Computed values

Q: What does SevenNet-l3i5 (machine-learned potential) give for NaCrF6 (space group Fm-3m)?
A: The arithmetic mean of the Voigt and Reuss shear moduli is 5.75 GPa, the VRH Young's modulus is 15.80 GPa, the C11 is 46.19 GPa, the C12 is 8.07 GPa, the C44 is 1.79 GPa and the ν_H is 0.373.

Task: estimate the PET-MAD-S 1.6 (machine-learned potential) result for Pd3Au3Cu2 (space group Immm).
Answer: arithmetic mean of the Voigt and Reuss shear moduli 43.92 GPa, VRH Young's modulus 119.0 GPa, ν_H 0.355, speed of sound (longitudinal, polycrystalline) 3.707 km s⁻¹, transverse sound velocity v_t of the polycrystalline aggregate 1.758 km s⁻¹ and Debye temperature (elastic) 238.0 K

Task: estimate the PET-OMat-S (machine-learned potential) result for BaAu2ZnIn (space group I-4m2, tetragonal).
Answer: arithmetic mean of the Voigt and Reuss shear moduli 14.59 GPa, VRH Young's modulus 40.04 GPa, C11 65.65 GPa, C12 43.93 GPa, C13 43.05 GPa and C33 80.52 GPa

Q: What does PET-OMat-S (machine-learned potential) give for Cu3SbTe4 (space group I-42m, tetragonal)?
A: The arithmetic mean of the Voigt and Reuss shear moduli is 14.31 GPa, the VRH Young's modulus is 39.21 GPa, the C11 is 64.78 GPa, the C12 is 43.12 GPa, the C13 is 43.45 GPa and the C33 is 61.03 GPa.

Task: estimate the SevenNet-0 (machine-learned potential) result for Sr2ScBiO6 (space group P21/c, monoclinic).
Answer: arithmetic mean of the Voigt and Reuss shear moduli 61.80 GPa, VRH Young's modulus 158.4 GPa, ν_H 0.282, speed of sound (longitudinal, polycrystalline) 5.787 km s⁻¹, transverse sound velocity v_t of the polycrystalline aggregate 3.190 km s⁻¹ and Debye temperature (elastic) 435.4 K

Q: What does MACE-MPA-0 (machine-learned potential) give for ordered CuAl0.75Ga0.25Se0.5Te1.5 (space group P1, triclinic)?
A: The arithmetic mean of the Voigt and Reuss shear moduli is 20.73 GPa, the VRH Young's modulus is 54.33 GPa, the frequency of the highest optical mode at Γ in the computed cell is 337.4 cm^-1, the formation energy referenced to the Cm phases of Cu2Ga2SeTe3 and Cu2Al2SeTe3 is -1.203 meV atom⁻¹, the ν_H is 0.310 and the speed of sound (longitudinal, polycrystalline) is 3.831 km s⁻¹.

Q: What does Stillinger-Weber (force field) give for ordered Cd0.625Hg0.375Te (space group P-4, tetragonal)?
A: The arithmetic mean of the Voigt and Reuss shear moduli is 17.73 GPa, the VRH Young's modulus is 46.70 GPa, the C11 is 60.61 GPa, the C12 is 33.47 GPa, the C13 is 33.39 GPa and the C33 is 60.73 GPa.

Task: estimate the MACE-MPA-0 (machine-learned potential) result for Ca2MgCo2 (space group C2/m, monoclinic) (remark: doubtful: it relaxed to a cell whose proportions differ from the given one's by over 8%).
Answer: arithmetic mean of the Voigt and Reuss shear moduli 19.10 GPa, VRH Young's modulus 48.18 GPa, ν_H 0.261, speed of sound (longitudinal, polycrystalline) 4.166 km s⁻¹, transverse sound velocity v_t of the polycrystalline aggregate 2.369 km s⁻¹ and Debye temperature (elastic) 281.1 K

Q: What does PET-MAD-S 1.6 (machine-learned potential) give for Fr2Cs2CuBr3 (space group Cmmm, orthorhombic)?
A: The arithmetic mean of the Voigt and Reuss shear moduli is 5.21 GPa, the VRH Young's modulus is 13.31 GPa, the frequency of the highest optical mode at Γ in the computed cell is 79.30 cm^-1, the formation energy referenced to the Cmmm phases of Fr4CuBr3 and Cs4CuBr3 is -12.77 meV atom⁻¹, the ν_H is 0.278 and the speed of sound (longitudinal, polycrystalline) is 1.978 km s⁻¹.

Task: estimate the SevenNet-0 (machine-learned potential) result for CaY4Rh5 (space group P4/mmm, tetragonal).
Answer: arithmetic mean of the Voigt and Reuss shear moduli 28.93 GPa, VRH Young's modulus 78.08 GPa, C11 126.2 GPa, C12 69.93 GPa, C13 66.74 GPa and C33 120.3 GPa

Task: estimate the MACE-MPA-0 (machine-learned potential) result for MoRh2Al (space group P4/mmm, tetragonal).
Answer: arithmetic mean of the Voigt and Reuss shear moduli 126.4 GPa, VRH Young's modulus 323.5 GPa, C11 434.8 GPa, C12 128.3 GPa, C13 178.8 GPa and C33 360.0 GPa

Q: What does PET-OMat-S (machine-learned potential) give for Y3In3Se2S4 (space group P1, triclinic) (remark: doubtful: the cells may differ in a second way, such as a distortion that only some of them made, so their differences needn't come from the stated change)?
A: The arithmetic mean of the Voigt and Reuss shear moduli is 12.20 GPa, the VRH Young's modulus is 30.07 GPa and the formation energy referenced to the R3m phases of YInSe2 and YInS2 is 0.014 meV atom⁻¹.